Computed values

We ran r2SCAN on a rhenium-on-aluminum substitution in cubic PtAl2 (platinum dialuminide) (#225) and found that its net Bader charge of rhenium is 0.21 e, its μ(Re) is 0 μ_B, its relaxation volume is 0.3 Å³, its nearest Re–Pt separation is 2.55 Å and its nearest Re–Al separation is 2.94 Å.